[HSE06 ΔSCF on r2SCAN+rVV10 geometries] bare a-InGaZnO4, F atom (bonded to C; F-C 1.33 Å; one of 3 alike) of intact adsorbed hexafluoroacetylacetone (enol), coverage 0.86 per nm² (remark: not checked against measurements; one small patch, and a learned potential made the glass; at best metastable, as a reacted form is lower; a bond of the surface opens): shift in fluorine 1s binding energy from that of fluorine bonded to carbon in Hhfac vapor at 1.34 Å from the neighboring heavy atom = -0.26 eV
[r2SCAN ΔSCF on r2SCAN+rVV10 geometries] (0001) face of SiC (4H polytype) bearing one OH per uppermost Si atom, F atom (in HF, which has no bond to the surface; bonded to H; accepting an H bond from O, donating an H bond to O) of reacted F2 (split into F (on Si) and HF (with H from the slab, with no bond to the surface)), coverage 1.02 per nm² (remark: not checked against measurements; an idealized termination; other products may be lower): F 1s core-electron binding energy shift (ΔCEBE) relative to F bound to F in an isolated F2 molecule = -6.15 eV, initial-state component of the F 1s binding-energy shift with respect to F bonded to one other F in the free F2 molecule = -4.37 eV, final-state contribution ΔE_final to the F 1s BE shift from F bonded to a neighboring F in gaseous F2 = -1.78 eV
[r2SCAN ΔSCF] wurtzite GaN [P6_3mc], Ga-site Al neighboring F in an interstitial position, charge +1, atom: F with 1 N at 1.54 Å and 1 Al at 1.79 Å, part of the defect (remark: such values missed their lab check, which had only other elements): F 1s BE shift referenced to the fluorine-on-nitrogen defect with charge +2 = 0.06 eV, initial-state F 1s binding-energy shift with respect to the F_N defect with charge +2 = 0.22 eV, F 1s XPS shift due to final-state effects (referenced to fluorine substituting for nitrogen in the +2 charge state) = -0.16 eV
[RPBE ΔSCF on r2SCAN+rVV10 geometries] bare Mo(110), F atom (bonded to 3 Mo of the surface; one of 2 alike) of reacted F2 (split into 2 × F (on Mo)), coverage 0.89 per nm² (remark: not checked against measurements; other products may be lower): F 1s BE shift vs. F bound to F in F2(g), with the adsorbate-free surface's work function added = -7.62 eV